Simulation summary

Formula; Space group; Case; Functional; Remark; Result
OH-terminated amorphous InGaZnO4 (6.9 OH nm⁻²); -; band of the O-H stretch of hydrogen-bonded OH bonded to Ga (one mode per cell) at the reacting site before the step O-ZrCl3* + H2O → O-ZrCl2(OH)* + HCl (earlier: ZrCl4 binds at O-H and loses Cl as HCl), 1.2 nm² cell; PBEsol; "not checked against measurements; one small patch, and a learned potential made the glass; other bonds also changed, which the equation doesn't show"; out-of-plane IR intensity per cell 0.3 km/mol
Co-decorated Σ9 (221)[1-10] symmetric tilt grain boundary in fcc Ir; -; substituting for Ir, 1.13 solute atoms per nm²; r²SCAN + Landauer transport; "this method missed its lab check on pure metals' clean boundaries; what a magnetic solute adds depends strongly on the functional; may not be converged"; "specific resistance of the spin-up channel 1.43 fΩ m²; spin-down channel area-specific resistance 1.34 fΩ m²"
In_6/TiC(100) (clean surface); -; unreacted with the surface; r²SCAN+rVV10; "this method missed its lab check; a larger cell may hold a lower, longer shape"; energy difference between heaped or upright and flat-lying structures (former minus latter) 0.27 eV
amorphous 1:1:4 indium-gallium-zinc oxide; -; nearest metal to an H on metal at an O vacancy holding two H (charge 0); LAK on r²SCAN geometries; "such values missed their lab check; a learned potential made the glass; some sites include a lasting rearrangement of the glass"; "largest magnitude of the ⁷¹Ga quadrupole coupling constant C_Q over 4 sites where the metal is Ga 18.4 MHz; 1σ width of the distribution of ⁷¹Ga quadrupolar coupling magnitudes C_Q over 4 sites where that atom is gallium 5.7 MHz"
beta-Ga2O3; C2/m; defect pair of a substitutional Zn impurity at the Ga site and a substitutional C impurity at the O site, in its lowest form at each charge; HSE06; "the pair may not be bound; not checked against measurements"; "lowest principal elastic dipole moment at charge -1 and E_F = E_v (positive sign: defect expands the lattice) -2.0 eV; intermediate principal component of the defect elastic dipole in charge state -1, Fermi energy at the valence-band maximum, positive for a defect that expands the host 14.6 eV; maximum principal elastic dipole, charge -1, E_F − E_VBM = 0 (positive for expansion) 15.2 eV"
alpha-quartz SiO2; P3221; defect pair of the Cu interstitial and a substitutional Al impurity at the Si site, charge 0, atom: O with 1 Si at 1.61 Å, 1 Al at 1.77 Å and 1 Cu at 2.11 Å, 1.8 Å from the defect; r²SCAN ΔSCF; such values missed their lab check; "O 1s core-level shift relative to the perfect crystal -0.79 eV; initial-state contribution to the O 1s core-level shift relative to the perfect crystal -0.36 eV; final-state relaxation contribution to the O 1s BE shift from the perfect-lattice value -0.43 eV"
the reaction SiHN(CH3)2* → SiN(CH3)2* + H* on Si/Ti-terminated Ti5Si3(0001); -; -; rev-vdW-DF2; "not checked against measurements; the program warned about an electronic state"; reaction energy for separately adsorbed reactants and products -0.63 eV
vitreous Al3O3N; -; reaction Al-O + HBr → Al-Br + H-O of one molecule with one Al-O bond, at one 1.76 Å bond picked as typical, with the attacked Al bonded to 2 O and 2 N, and the leaving O to 3 Al at angles of 93° and 137° to the bond; PBE0-D3(BJ) on r²SCAN+rVV10 geometries; "the same calculation in r2SCAN+rVV10 missed its lab check on reaction energies; a learned potential made the glass; other bonds change too; the search is unsure in glasses with a metal; the attacked bond doesn't fully break"; reaction energy ΔE referenced to the isolated molecule and the bare glass, negative if favorable 2.50 eV
first-order saddle point for H diffusion into the stepped Rh(211) surface; -; the most weakly bound atom of an adsorbed layer of 9.9 H atoms/nm² (7 per cell), with the others left on the surface, between its most stable site on the surface and that up to 2.15 Å deep; rev-vdW-DF2; the saddle leads to a state with another adatom moved; "H vib. freq. (fixed host, lower of 2 modes ⊥ to path) 1527 1/cm; ν_⊥(H) (higher of two modes perpendicular to the path, fixed host) 1617 1/cm"
reaction of [Sb(OH)3] with C10H16N2O8 in water to give [Sb(C10H13N2O8)] and 3 H2O; -; ligand, in any protonation state: ethylenediaminetetraacetate; LC-ωPBE-D3(BJ)/SMD//B3LYP-D4 with no outer waters; not checked against measurements, and ωB97M-V/SMD's mean absolute error on binding constants is 9.3 log units; decadic logarithm of K_eq at 25 °C 14.4
Mo((CH3)3CN)2Cl2 adsorbed on Mo(110) precovered with 9.1 NH per nm²; -; 1.75 nm² cell; optB88-vdW//rev-vdW-DF2; "the same calculation in rev-vdW-DF2 missed its lab check on clean surfaces; the layer rearranges into a higher form than its reference, and a lower one may exist; the layer has a lower arrangement that the search missed"; adsorption energy (negative values indicate binding) -3.44 eV
HfO2; Pca21; F on O's site next to F on O's site, charge +1, spin 1/2, on the O site with 3 Hf at a mean 2.10 Å and the O site with 3 Hf at a mean 2.10 Å, about C1 symmetry, nucleus: Hf with 7 O at 2.06 to 2.23 Å, 3.33 Å from the atom with the most spin; DD-PBE0 on HSE06 geometries; "hardly checked against measurements for such a metal; this charge is never the stable one; the electron may be partly the host's own; the orbital term is left out, and may be large; the isotropic part lacks core polarization"; "isotropic component of the ¹⁷⁷Hf hyperfine tensor -9.49 MHz; ¹⁷⁷Hf anisotropic hyperfine parameter b (A∥ = a + 2b) 2.06 MHz"